crystal & space group & theory & remark & enthalpy of mixing ΔH$_{mix}$ from the R$\bar{3}$m end members CuInO$_{2}$ and CuAlO$_{2}$ [meV per atom] \\
\hline
Al1 Cu3 In2 O6 & C2/m, No. 12 & PBE+D3 & doubtful: it includes the strain energy of another functional's geometry & 31.74 \\